LAK on r2SCAN geometries gives an O atom (bonded to 1 In and 2 Ga; 3.63 Å from the defect) at interstitial H (charge -1; as a hydroxyl; nearest metals Ga at 2.5 Å, In at 2.6 Å, Zn at 2.8 Å, In at 3.0 Å and In at 3.1 Å) in low-density amorphous InGaZnO<sub>4</sub> (5.24 g/cm³) (remark: such values missed their lab check; a learned potential made the glass; metals trap two of the electrons, and in HSE06 such forms are almost never as stable as charge +1) an oxygen-17 quadrupolar coupling C_Q of 4.92 MHz.